With r²SCAN+rVV10, we obtain for a free-standing (101) film of 5 cation layers cut from tetragonal (P42/nmc) Hf0.5Zr0.5O2 (indexed on a 3.6 × 3.6 × 5.2 Å cell, Hf and Zr in alternate planes, with 4 × (O replaced by NH) on each face per 45 Å² cell) (remark: not checked against measurements; sensitive to the arrangement of H; the k-mesh can miss a band edge) an electron affinity (from the bulk band edge, face with the higher vacuum level) of 1.20 eV and an electron affinity (from the bulk band edge, face with the lower vacuum level) of 1.14 eV.
With one-shot HSE06 on r²SCAN+rVV10 orbitals and geometries, we obtain for a freestanding Ga2O3 membrane with (-201) faces and 6 cation layers, taken from the β polymorph (C2/m) (hkl for a 12.2 × 3.0 × 5.8 Å cell, adsorbate-free, in-plane cell optimized, areas quoted as cleaved) (remark: not checked against measurements; the k-mesh can miss a band edge) an electron affinity (from the bulk band edge, mean of both faces) of 5.02 eV.